First-principles data

According to rVV10, a sheet of Sc2CF2 in P-3m1 (1 layer) has an energy of formation of -2.5 eV per atom.

At the DFT (PBEsol) level, a neutral aluminum vacancy defect in Al1 Au2 La2 in No. 127 (calculated in a cell of 30 atoms) shows a density of states within about 0.4 eV of the Fermi level of 0.743 states/eV per atom.

At the TPSS level, a substitutional arsenic impurity at the tellurium site (site 2 of 2) in Ge4 Se1 Te3 in No. 8 (site fraction 1/9) (remark: doubtful: it includes the strain energy of another functional's geometry) shows a substitution energy of 0.5 eV.

According to r²SCAN+D3(BJ), the (010) surface of Y2RhSi2 in C2/m (4.2 Å film) has a density of states within about 0.2 eV of the Fermi level of 0.741 states/eV per atom.

At the DFT (r2SCAN) level, the (100) surface of B1 Cu1 Hg2 S4 in No. 82 (8.2 Å thick layer) shows a mean distance to the nearest neighbour of 2.109 Å, a distance between the film's outermost nuclei of 8.899 Å and a shortest distance between two atoms of 1.876 Å.

According to DFT (r2SCAN), a neutral hydrogen vacancy defect in Cs3 F1 H2 in No. 164 (calculated in a cell of 24 atoms) has a mean outward shift of the defect site's first shell of neighbours of 0.097 Å and a largest shift of a host atom of 0.124 Å.

At the hybrid DFT (HSE06) level, Cd2 Hg1 Te3 in No. 115 shows a calculated widest gap near the Fermi level of 0.901 eV and a calculated gap between filled and empty levels of 0.901 eV.

According to mBEEF, the (110) surface of Ni3 Sr2 in No. 64 (4.5 Å thick layer) (remark: doubtful: it includes the strain energy of another functional's geometry) has a surface energy of 0.6 J/m².